Simulation summary

At the r2SCAN meta-GGA level, the (001) facet of CoTaP [Pnma, no. 62] (Co termination above P) shows a surface formation energy of 2.4 J/m2. According to r2SCAN meta-GGA, a statistically disordered mixed crystal of YxIn1−xTaO4 (x = 0.75) [P2/c, no. 13] has a ΔE_f of -3.3 eV/atom.